diamond cubic Si [Fd-3m], interstitial Tc, charge 0, spin 1/2, about D2d symmetry, nucleus: Tc with 10 Si at 2.43 to 2.74 Å, part of the defect and with the most spin by HSE06 hybrid DFT (remark: transition-metal guests' couplings missed their lab check; sensitive to the k-mesh; the orbital term is left out, and may be large) → isotropic ⁹⁹Tc hyperfine coupling a -186 MHz, axial ⁹⁹Tc hyperfine coupling b (A∥ = a + 2b) -63.1 MHz